With DFT-r2SCAN, we obtain for Sc4AlIn3O12 (P-1) (remark: doubtful: the cell and its end members may not have kept one structure) an energy of mixing from ScAlO3 and ScInO3 in the Pnma structure of 19.70 meV/atom.